Within r²SCAN, N4 Ti3 W1 in I$\bar{4}$3m is found to have a bulk modulus K of 308 GPa.

Within r²SCAN, Ag14AlSn in Amm2 is found to have a net magnetic moment μ of 0.00 μ_B/atom.

Ba1 O6 Pb1 Ti2 in I4mm was studied in r²SCAN, where its heat of formation equals -2.98 eV atom⁻¹.

Within HSE, Ge1 S4 Se1 Ti2 in P2$_1$/m is found to have a volume per atom of 23.6 Å³/atom.

Within r²SCAN, the (321) facet of tetragonal Fe$_3$B in I$\bar{4}$ is found to have a surface energy of 2.60 J/m^2.

Within r²SCAN, the (001) surface of Lu2Ge2O7 in P41212 is found to have a surface energy of 1.27 J/m^2.

F1 N1 V1 in P4/mmm was studied in r²SCAN, where its bulk modulus K equals 224 GPa.

Within r²SCAN, B1 Ba3 N3 in P4/mmm is found to have a volume per atom of 21.1 Å³/atom.